formula; space group; system; theory; density of states within about 0.4 eV of the Fermi level [states/eV per atom]
monoclinic tin germanide (SnGe9); Cm, no. 8; neutral v_{Ge} (site 2 of 9), 30-site supercell; GFN1-xTB (tight binding); 0.331
orthorhombic HfTiCSi; Pmn21, no. 31; O_{C}, with 12.5% oxygen; GGA-PBEsol; 0.463
tetragonal W-Mo-Cu-Al compound WMoCuAl5; P4/mmm, no. 123; Cr_{W}, substituted fraction x = 1/4; GGA-PBEsol; 0.222
Ta2W2CN3; Cmm2; -; GGA-PBEsol; 0.238